Within PET-OMat-S+D3(BJ) (machine-learned potential), ZrBrCl (#11) is found to have a Hill shear modulus of 22.30 GPa, a modulus of elasticity (Hill average) of 55.37 GPa and a ν_VRH of 0.241.
O_i^0 in Mg2CdZnSe4 (#156) (32-atom supercell, elemental reference states) was studied in MACE-MPA-0 (machine-learned potential) (remark: doubtful), where its formation energy E_f equals -0.87 eV.
V_Si^0 (site 6 of 7) in Ge5Si7 (#6) (24-site supercell, μ_Si at the Si-rich limit) was studied in r²SCAN, where its formation energy E_f equals 3.02 eV.
ZrWSi (#62) was studied in PET-MAD-S 1.6 (machine-learned potential), where its formation enthalpy equals -0.70 eV/atom.